Simulation summary

MoO2(acac)2 adsorbed on Mo(111), acac: acetylacetonate by optB88-vdW//rev-vdW-DF2 (remark: the same calculation in rev-vdW-DF2 missed its lab check on binding energies; some starts fell apart, so it may be short-lived) -> harmonic free energy of adsorption at 10 Pa (200 °C) -5.10 eV, harmonic free energy of adsorption at 10 Pa (300 °C) -4.71 eV, harmonic free energy of adsorption at 10 Pa (400 °C) -4.34 eV
low-density amorphous InGaZnO4 (4.75 g/cm³), O atom (bonded to 2 In and 1 Ga; 3.12 Å from the defect) at an O vacancy holding one H (charge +1; as H on metal; the missing O was bonded to 2 In and 1 Ga; nearest metals Ga at 1.8 Å, In at 2.3 Å, In at 2.7 Å, Zn at 3.2 Å and In at 3.5 Å) by HSE06 on r²SCAN geometries (remark: such values missed their lab check; a learned potential made the glass) -> quadrupole coupling C_Q of ¹⁷O 5.68 MHz
gas-phase dissociation Hmmp⁺ → (CH3)2COH + CH2OMe⁺, parent molecule: 1-methoxy-2-methyl-2-propanol by ωB97M-V//ωB97X-D3(BJ) (remark: not checked against measurements) -> dissociation energy at 0 K 1.73 eV
bond scission in a free W(CO)4(N2) molecule to form W(CO)4 and N2 by PBE0-D3(BJ)//ωB97X-D3(BJ) (remark: not checked against measurements) -> bond dissociation energy at 0 K 1.10 eV